DFT results

At the B3LYP-D4/C-PCM level, the second transition state in the aqueous cleavage of the Si-N bond of Si(SiH3)(NH2)2-NHSiH3 (a cluster model of silicon-rich nitride) by OH⁻ (3 further explicit waters, etchant at 1 mol/L, associative path; at this point: Si-N breaks and H transfer) shows a Si–N_LG distance (LG: leaving group) of 2.015 Å and an imag. freq. (abs. value) of 1075 cm-1.

According to B3LYP-D4/C-PCM, the fourth intermediate in the aqueous cleavage of the Si-N bond of Si(NH2)2F-NHSiH3 (a cluster model of silicon nitride) by F⁻ (6 further explicit waters, etchant at 1 mol/L, associative path; at this point: adduct) has a Si–N_LG distance (LG: leaving group) of 1.733 Å, an internuclear separation R(Si–O) of the new bond of 1.602 Å and an angle of the new bond relative to the bond to the leaving group of 125 degrees.

At the B3LYP-D4/C-PCM level, the third intermediate in the aqueous cleavage of the Si-N bond of Si(NH2)2F-NH2 (a cluster model of silicon nitride) by OH⁻ (3 further explicit waters, etchant at 1 mol/L, associative path; at this point: adduct) shows a Si–N_LG distance (LG: leaving group) of 1.770 Å, an internuclear separation R(Si–O) of the new bond of 1.619 Å and an angle of the new bond relative to the bond to the leaving group of 118 degrees.

At the B3LYP-D4/C-PCM level, intermediate 2 of the aqueous Si(OH)$_{3}$-NHSiF$_{3}$ + OH⁻ reaction (silicon nitride cluster model, Si–N cleavage) (3 further explicit waters, etchant at 1 mol/L, associative path; at this point: adduct) shows a Si–N_LG distance (LG: leaving group) of 2.073 Å.

According to B3LYP-D4/C-PCM, the second transition state in the aqueous cleavage of the Si-N bond of Si(NH2)2F-NHSiH3 (a cluster model of silicon nitride) by acid hydrolysis with H3O⁺ (2 further explicit waters, etchant at 1 mol/L, associative path; at this point: 3 H transfers) has a Si–N_LG distance (LG: leaving group) of 1.723 Å and an imag. freq. (abs. value) of 681 cm-1.

According to B3LYP-D4/C-PCM, the second intermediate in the aqueous cleavage of the Si-N bond of Si(OH)3-NH2 (a cluster model of silicon nitride) by water (6 further explicit waters, in pure water, associative path; at this point: adduct) has a Si–N_LG distance (LG: leaving group) of 1.942 Å.

At the B3LYP-D4/C-PCM level, the second saddle point on the pathway for aqueous-phase Si–N cleavage by NH$_{3}$ in a Si(NH$_{2}$)$_{2}$F–NHSiH$_{3}$ cluster representing silicon nitride (3 further explicit waters, etchant at 1 mol/L, associative path; at this point: H transfer) shows a Si–N_LG distance (LG: leaving group) of 1.748 Å and an imag. freq. (abs. value) of 989 cm-1.

According to B3LYP-D4/C-PCM, the fourth transition state in the aqueous cleavage of the Si-N bond of Si(SiH3)(NH2)2-NHSiH3 (a cluster model of silicon-rich nitride) by water (helped by H3PO4) (3 further explicit waters, etchant at 1 mol/L, associative path; at this point: H transfer) has a Si–N_LG distance (LG: leaving group) of 2.013 Å and an imag. freq. (abs. value) of 918 cm-1.

According to B3LYP-D4/C-PCM, the second transition state in the aqueous cleavage of the Si-N bond of Si(NHSiH3)3-NH2 (a cluster model of silicon nitride) by F⁻ with NH4⁺ (3 further explicit waters, etchant at 1 mol/L, its parts already together, associative path; at this point: Si-N breaks) has a Si–N_LG distance (LG: leaving group) of 2.759 Å and an imag. freq. (abs. value) of 77 cm-1.

According to B3LYP-D4/C-PCM, the second transition state in the aqueous cleavage of the Si-N bond of Si(OSiH3)2(NH2)-NHSiH3 (a cluster model of silicon oxynitride) by F⁻ (3 further explicit waters, etchant at 1 mol/L, associative path; at this point: H transfer) has a Si–N_LG distance (LG: leaving group) of 1.725 Å and an imag. freq. (abs. value) of 444 cm-1.

According to B3LYP-D4/C-PCM, the first transition state in the aqueous cleavage of the Si-N bond of Si(NHSiH3)2(OH)-NHSiH3 (a cluster model of silicon nitride) by two HF (3 further explicit waters, etchant at 1 mol/L, its parts already together, associative path; at this point: Si-F forms and H transfer) has a Si–N_LG distance (LG: leaving group) of 1.843 Å, an imag. freq. (abs. value) of 44 cm-1, an incipient Si–F bond length of 2.508 Å and an angle between the forming bond and the leaving-group bond of 76 degrees.

According to B3LYP-D4/C-PCM, the second transition state in the aqueous cleavage of the Si-N bond of Si(OH)3-N(SiH3)2 (a cluster model of silicon nitride) by F⁻ (3 further explicit waters, etchant at 1 mol/L, associative path; at this point: H transfer) has a Si–N_LG distance (LG: leaving group) of 1.983 Å and an imag. freq. (abs. value) of 721 cm-1.

At the ωB97X-D3(BJ) level, gaseous Si(NCO)2 (name: bis(isocyanato)silicon) shows a distance from central Si to ligand N of 1.733 Å and a ∠N–Si–N of 98 degrees.

According to B3LYP-D4/C-PCM, the fifth transition state in the aqueous cleavage of the Si-N bond of Si(NH2)3-NHSi(OH)3 (a cluster model of silicon nitride) by water (helped by H3PO4) (3 further explicit waters, etchant at 1 mol/L, associative path; at this point: 2 H transfers) has a Si–N_LG distance (LG: leaving group) of 1.787 Å and an imag. freq. (abs. value) of 663 cm-1.

According to B3LYP-D4/C-PCM, the fourth intermediate in the aqueous cleavage of the Si-N bond of Si(NH2)2F-NHSiH3 (a cluster model of silicon nitride) by H2O2 (keeping its O-O bond) (3 further explicit waters, etchant at 1 mol/L, associative path; at this point: adduct) has a Si–N_LG distance (LG: leaving group) of 1.727 Å, an internuclear separation R(Si–O) of the new bond of 1.664 Å and an angle of the new bond relative to the bond to the leaving group of 126 degrees.

At the B3LYP-D4/C-PCM level, the first intermediate in the aqueous cleavage of the Si-N bond of Si(OSiH3)2(NH2)-NHSiH3 (a cluster model of silicon oxynitride) by water (3 further explicit waters, in pure water, associative path; at this point: adduct) shows a Si–N_LG distance (LG: leaving group) of 1.751 Å.